[PBEsol] bare low-quartz SiO₂(0001) closed by Si-O-Si bridges, band of the C-H stretch of CH3 bonded to N (one mode per cell) at the reacting site after the step SiMe3(NMe2) → SiMe3* + NMe2*, simulation cell of 1.4 nm² (remark: such values missed their lab check in r2SCAN+rVV10; the product may have lower forms): harmonic wavenumber = 3087 cm-1
[RPBE at r2SCAN's lattice] zinc-blende cadmium(II) telluride, vacant cadmium site complexed with a phosphorus atom occupying a tellurium lattice site, charge -2, C3v symmetry, local vibrational mode: the highest of 2, 2-fold degenerate: harmonic wavenumber (64-site cell, one k-point) = 298 cm-1
[RPBE at r2SCAN's lattice] wurtzite gallium(III) nitride, lithium interstitial complexed with a boron atom occupying a gallium lattice site, charge +1, Cs symmetry, local vibrational mode: the 3rd highest of 9, in a phonon gap (remark: its lab check passed, but had no case like this): harmonic wavenumber = 528 cm-1
[PBEsol] amorphous InGaZnO4 with 6.9 OH per nm², band of the symmetric Si-C stretch of CH3 bonded to Si (one mode per cell) at the reacting site after the step O-H* + SiMe3(NMe2) → O-SiMe3* + HNMe2, 1.2 nm² cell (remark: such values missed their lab check in r2SCAN+rVV10; one small patch, and a learned potential made the glass; the product may have lower forms): harmonic wavenumber = 615 cm-1